| Crystal | Symmetry | Case | Theory | Remark | Result |
|---|---|---|---|---|---|
| romarchite (SnO) | - | (V_{O}–V_{O}) defect complex, charge 0, atom: Sn with 2 O at 2.30 to 2.33 Å, 2.1 Å from the defect | r²SCAN ΔSCF | such values missed their lab check, which had only other elements | initial-state contribution to the Sn 3d core-level shift relative to the perfect crystal -0.20 eV |
| diamond-cubic Ge | Fd-3m | N on Ge's site next to Sn on Ge's site, at the measured lattice, charge +1, atom: Sn with 1 N at 2.29 Å and 3 Ge at 2.63 to 2.64 Å, part of the defect | r²SCAN ΔSCF | such values missed their lab check, which had only other elements; one k-point can split like atoms by about 0.3 eV | Sn 3d BE shift due to initial-state effects, relative to the Sn-on-Ge defect at q = 0 0.75 eV |